Calculated properties

crystal & symmetry & case & functional & remark & result \\
\hline
normal-density SiO2 continuous random network generated by bond switching & - & reaction Si-O + HCl → Si-Cl + H-O of one molecule with one Si-O bond, at one 1.63 Å bond picked for a low product, with the attacked Si bonded to 4 O, and the leaving O to 2 Si at an angle of 130° to the bond & rev-vdW-DF2 on r²SCAN+rVV10 geometries & the same calculation in r2SCAN+rVV10 missed its lab check on reaction energies; the glass is a bond-switching model & energy of the product minus that of the free molecule plus the empty glass 0.00 eV \\
HfO2 & Pca21 & La on Hf's site next to Ta on Hf's site, charge -1, spin 1/2, about C1 symmetry, nucleus: Hf with 7 O at 2.04 to 2.23 Å, 3.5 Å from the atom with the most spin & DD-PBE0 on HSE06 geometries & hardly checked against measurements for such a metal; the electron may be partly the host's own; the isotropic part lacks core polarization & ¹⁷⁷Hf isotropic hyperfine parameter a_iso 15.3 MHz; ¹⁷⁷Hf anisotropic hyperfine parameter b (A∥ = a + 2b) -0.44 MHz \\
monoclinic ZrO2 & P21/c & Sc on Zr's site next to Ti on Zr's site, charge 0, spin 1/2, about C1 symmetry, nucleus: Sc with 7 O at 2.12 to 2.34 Å, part of the defect, 2.19 Å from the atom with the most spin & r²SCAN on HSE06 geometries & a lower, rearranged state exists & Voronoi spin population of the atom -0.010 electrons \\
outward diffusion of H at the Ir(111) surface & - & the most weakly bound atom of an adsorbed layer of 10.3 H atoms/nm² (6 per cell), with the others left on the surface, from its most stable site 2.15 to 4.3 Å deep to that up to 2.15 Å deep & r²SCAN+rVV10 on rescaled rev-vdW-DF2 geometries & not checked against measurements; not the effective barrier, as the route passes a lower minimum that would trap the atom & energy of the saddle point relative to the starting site, without zero-point energy 0.29 eV \\
corundum (aluminum oxide) & - & Ga–Zr defect pair (GaAl–ZrAl), charge -1, atom: Ga with 3 O at 1.92 Å, part of the defect & DFT-r2SCAN & - & QTAIM atomic charge of Ga in the ground state 1.09 e \\
Ru(CH2CHCHCH2)(CO)3* → Ru(CH2CHCHCH2)(CO)2* + CO* on NH-precovered Ru(0001) (7.5 NH/nm²) & - & 1.59 nm² cell & harmonic transition-state theory on rev-vdW-DF2 & this method missed its lab check on clean surfaces' barriers; a ligand is bound by another atom than usual; the layer has a lower arrangement that the search missed; may be too fast, as any rise to the separated fragments isn't counted & log₁₀ of the forward rate constant kf (s⁻¹) at 200 °C 11.3; log₁₀ of the forward rate constant kf (s⁻¹) at 300 °C 11.6; log₁₀ of the forward rate constant kf (s⁻¹) at 400 °C 11.9 \\
amorphous In-Zn oxide (In:Zn = 1:2) & - & In atom (bonded to 4 O; 3.62 Å from the defect) at an O vacancy (charge 0; the missing O was bonded to 1 In and 3 Zn; nearest metals Zn at 1.6 Å, In at 1.6 Å, Zn at 2.2 Å, Zn at 2.8 Å and In at 3.3 Å) & HSE06 on r²SCAN geometries & such values missed their lab check, which had only other elements; a learned potential made the glass; it may ionize in a larger cell & ¹¹⁵In nuclear quadrupole coupling constant (C_Q) -195 MHz \\
HCOOH* → HCOO* + H* on Mo(321) precovered with 5.4 I/nm² & - & 1.11 nm² cell & rev-vdW-DF2 & this method missed its lab check on clean surfaces' barriers; the layer rearranges into a higher form than its reference, and a lower one may exist & activation energy from the adsorbed reactant 0.31 eV; ETS − E(separately adsorbed products) 1.55 eV \\
SiO2 on 4H-SiC(11-20) & - & C atom (bonded to 4 Si at 1.83 to 1.90 Å; 3.1 Å from the defect's centre; 2.2 Å into the 4H-SiC from the interface) at Si on C's site (charge 0; 3.7 Å into the 4H-SiC from the interface) in a stack & HSE06 ΔSCF & atoms' shifts narrowly missed their lab check; one small model of the interface & C 1s CLS vs. the same atom with the defect absent -0.03 eV \\